Hf2Sn2Se3S5 (space group Cm, no. 8) (under +4.5% shear between [010] and [100]) was studied in PBE+D3(BJ), where its energy relative to the unstrained cell equals 4.849 meV/atom and its shear stress equals 1.477 GPa.

Within GFN1-xTB (tight binding), In2GaAlN4 (space group P3m1) (-0.8% biaxial strain in the (0001) plane) is found to have an energy relative to the unstrained cell of 0.950 meV/atom and a mean in-plane stress, positive in tension of -1.297 GPa.

CaMgAsI (space group Pmm2, no. 25) (biaxially strained by +1% in the (001) plane) was studied in PBE+D3, where its energy relative to the unstrained cell equals 0.579 meV/atom and its mean in-plane stress, positive in tension equals 0.268 GPa.

Sn2S3Se (space group Pmc21, no. 26) (+2.4% [010] uniaxial strain, lateral dimensions fixed) was studied in SevenNet-l3i5+D3(BJ) (machine-learned potential), where its energy relative to the unstrained cell equals 4.193 meV/atom and its uniaxial stress, positive in tension equals 2.255 GPa.